DFT results

formula	system	functional	remark	result
Pca2₁ Hf0.5Zr0.5O2 with 12.5% Ce on the cation sites	film orientation (111), biaxial strain +2%, one Hf14Zr14Ce4O64 SQS, switching path: uniform, via Pbcm, oxygen through the cation planes	r2SCAN+rVV10	this method missed its lab check; real films switch at far lower fields	intrinsic E_c from the steepest slope of the path (forward) 14.7 MV/cm; intrinsic coercive field from max. dE/dP along the path, backward switching 15.1 MV/cm
CHF3 adsorbate on F-modified α-cristobalite SiO2(101) (F: 4.9 nm⁻²)	associative (non-dissociative) adsorption at 0.61 nm⁻²	rev-vdW-DF2//r2SCAN+rVV10	not checked against measurements	binding energy to the surface (negative if bound) -0.20 eV
oxidative addition reaction IrCl(CO)3 + HI → IrHClI(CO)3 in the gas phase	-	PW6B95-D3(BJ)//ωB97X-D3(BJ)	the same calculation in ωB97M-V missed its lab check on transition metals' reaction enthalpies; the path may end in a higher isomer of the product	heat of reaction ΔH at 298 K -58.9 kJ/mol
post-reaction complex of the ligand exchange GaF3 + SnCl4 → GaClF2 + SnCl3F in the gas phase	spin-zero state	PW6B95-D3(BJ)//ωB97X-D3(BJ)	not checked against measurements	ΔH_298 with respect to the isolated reactants -104.4 kJ/mol
Al2O3 (amorphous) between the (110) faces of two tungsten electrodes	W atom (bonded to 1 O at 2.23 Å, 8 W at 2.67 to 3.27 Å and 2 Al at 3.00 to 3.13 Å; in the electrode's outer plane) in a stack	LAK ΔSCF on r2SCAN geometries	atoms' shifts narrowly missed their lab check; one small model of the interface; the stack has a lower, rebuilt form	W 4f7/2 BE (vs. E_F, calibrated to one measured line) 31.28 eV; W 4f chemical shift from the mean binding energy in the electrode interior 0.10 eV
ALD surface step CH3CH2OH* + F* → CH3CH2O* + HF* on Rh(111) with 9.9 nm⁻² of preadsorbed F	cell cross-section 1.01 nm^2	rev-vdW-DF2	this method missed its lab check on clean surfaces' barriers	activation barrier from reactants adsorbed at infinite separation 0.67 eV
atomic I adsorbed on Si-terminated TaSi2(10-12) precovered with 15.7 Si per nm²	1.53 nm² cell	rev-vdW-DF2	this method missed its lab check on clean surfaces; the surface itself rearranges; the layer rearranges into a lower form than its reference; the layer is metastable	ΔE_ads (negative for stable adsorption) -2.58 eV; change in adsorbate binding energy from the clean surface (positive = weakened, negative = strengthened) 0.19 eV
monoclinic gallium sesquioxide	Al_Ga–Mg_Ga complex, ground-state structure at each charge state q	HSE06	the supercell may bias an open shell's anisotropy; not checked against measurements	Fermi level above E_V at which the stable charge state changes between +1 and 0, for a hydrostatic volume change of -1.5% 0.496 eV; Fermi level above E_V at which the stable charge state changes between +1 and 0, for a hydrostatic volume change of +1.5% 0.539 eV; defect level E(+1/0) − E_v, (001) biaxial strain of -2% 0.498 eV; defect level E(+1/0) − E_v, (001) biaxial strain of +2% 0.436 eV; defect level E(+1/0) − E_v, uniaxially stressed along [100] to -1% strain 0.521 eV; defect level E(+1/0) − E_v, uniaxially stressed along [100] to +1% strain 0.510 eV
gaseous MoH2Cl2	-	PBE0-D3(BJ)//ωB97X-D3(BJ)	the singlet is spin-contaminated, so the true gap may be twice this	singlet energy relative to the triplet 35.4 kJ/mol
V_Ge near the SiO2/Si0.5Ge0.5(001) interface with Si0.5Ge0.5 coherently strained to Si	3.3 Å into the Si0.5Ge0.5 from interface 2, site bonded to 2 Ge and 2 Si, Fermi level set to the Si0.5Ge0.5 valence-band maximum, relative to Ge	r2SCAN	one site in one model; a nearby site is lower; a lower state of another sort isn't counted; not converged with the cell's size; not checked against measurements	E_f (q = -1) 3.33 eV
hydroxylated (-111)-oriented monoclinic HfO2 surface with 2.3 × 10¹⁴ terminal and 2.3 × 10¹⁴ bridging OH per cm²	band of the C-H stretch of CH bonded to two C and Ru (5 modes per cell) at the reacting site after the step O-H* + RuCp2 → O-Ru(C5H5)* + CpH, supercell cross-section 1.3 nm²	r2SCAN+rVV10	the product may have lower forms	average length of the stretching bonds 1.081 Å; Cartesian spring constant between the bonded atoms along the internuclear axis 33.8 eV/Å²
H2O adsorbed on Hf/N-terminated HfN(100)	-	RPBE//rev-vdW-DF2	the same calculation in rev-vdW-DF2 missed its lab check	ΔE_ads (negative for stable adsorption) -0.36 eV
amorphous In-Zn oxide (In:Zn = 2:1)	O atom (bonded to 2 In and 2 Zn; 2.72 Å from the defect) at interstitial H (charge -1; as H on metal; nearest metals Zn at 1.9 Å, In at 2.0 Å, Zn at 2.1 Å, Zn at 2.8 Å and In at 3.3 Å)	LAK on r2SCAN geometries	such values missed their lab check; a learned potential made the glass; usually not the lowest form at this charge; the sign means little, as η is near 1	¹⁷O quadrupole coupling C_Q (eQV_zz/h) 2.32 MHz
reaction Al(CH3CH(CH2)CH3)3F* + ZrF3* → Al(CH3CH(CH2)CH3)2F* + Zr(CH3CH(CH2)CH3)F3* on Al-terminated D023-ZrAl3(110)	-	optB88-vdW//rev-vdW-DF2	this method puts whole depositions too far uphill	reaction energy E_rxn, non-interacting separate adsorbates -0.66 eV
amorphous Ga-Zn oxide (Ga:Zn = 2:1)	Zn atom (bonded to 4 O at 1.90 to 1.97 Å), defect-free, quenched sample 7	r2SCAN with semicore states	such values missed their lab check; a learned potential made the glass	⁶⁷Zn NMR quadrupolar coupling parameter C_Q 15.5 MHz
the gas-phase ligand exchange Pt(MeCp)(CH3)3 + SiH2I2 → Pt(MeCp)(CH3)2I + SiH2ICH3	-	ωB97X-D3(BJ)	-	entropy of reaction at 298 K and 1 bar -3.6 J/(mol K)